DFT results

With r2SCAN with spin-orbit coupling, we obtain for Rb2NiP2 in Cmcm a band gap with spin-orbit coupling in r2SCAN of 0.76 eV.